Q: What does PBE give for a F-for-O substitution (F_O) (site 4 of 5) in AlO₆Pb₂Ta in Pmm2 (x_F = 8.33%) (remark: doubtful)?
A: The net spin magnetic moment per cell is 0.122 μ_B and the largest single-site spin moment (m_max) is 0.049 μ_B.

Q: What does PET-MAD-S 1.6 (machine-learned potential) give for Al₂CaPb₂Zr in I4mm?
A: The c11 is 93.54 GPa, the c12 is 50.20 GPa, the c13 is 32.36 GPa, the c33 is 76.09 GPa and the c44 is -4.48 GPa.

Task: estimate the PBE result for NiCu3 in Pmmm.
Answer: E_f 0.01 eV per atom

Task: estimate the MACE-MPA-0+D3(BJ) (machine-learned potential) result for a neutral Sn-on-Ge antisite defect (Sn_Ge) in GeO₄Sn in Pmn2₁ (24-atom supercell, elemental reference states).
Answer: defect formation enthalpy ΔHf -0.11 eV

Q: What does r2SCAN+D3(BJ) give for a sheet of Sn4Te3S3Se2?
A: The mean density of states in a window of roughly ±0.4 eV centred on EF is 0.137 states/eV per atom and the mixing enthalpy ΔH_mix with respect to Sn₂S₃Se and Sn₂Te₃Se in the same 2D structure is 25.36 meV atom⁻¹.

Q: What does rev-vdW-DF2 give for a nanosheet of GeS₂Sb₂Te₂ in R3m (2 monolayers) (remark: doubtful)?
A: The WF is 6.32 eV.

Q: What does LDA give for Au₅CuNi₂ in P2/m?
A: The atomic volume is 14.4 Å^3/atom.

Task: estimate the PBE result for a neutral Ga-on-S antisite in a sheet of GaS (36-atom cell) (remark: doubtful).
Answer: net spin magnetic moment per cell 1 μ_B

Task: estimate the LDA result for Cs₂GaH₆Li in P3̄m1.
Answer: direction-averaged hole mass mh (harmonic mean) 0.730 m0

Task: estimate the PBE result for GeIn₂O₇Si in Cm.
Answer: computed VBM–CBM gap 2.57 eV

Task: estimate the WC result for the (100) surface of GeNi₂Si in Pmn2₁ (10.2 Å thick film) (remark: doubtful: it includes the strain energy of another functional's geometry).
Answer: specific surface energy 1.82 J/m²

Task: estimate the PBE+D3(BJ) result for a nanosheet of Mo₂S₃Se₃W in Cm (2 monolayers) (remark: doubtful).
Answer: ionization energy 5.32 eV